Calculated properties

[TASK] H_i near the Al2O3/GaN(0001) interface, z = 0.6 Å into the a-Al2O3 from interface 1, GaN Ga face (0001) against amorphous Al2O3, coordination 1 O (q = +1) and 1 Al (q = -1) (remark: one site in one model; shallow levels aren't counted; its depth differs with its charge): charge state with minimum formation energy at the GaN VBM = 1 e, stable charge q at the GaN conduction-band edge Fermi level position = -1 e
[DFT (r2SCAN)] V_O near the SiO2/GaN(1-100) interface, 2.2 Å deep in the a-SiO2 layer measured from interface 2, bonded to 2 Si (remark: one site in one model; shallow levels aren't counted): charge state with minimum formation energy at the GaN VBM = 2 e, stable charge q at the GaN conduction-band edge Fermi level position = 0.00 e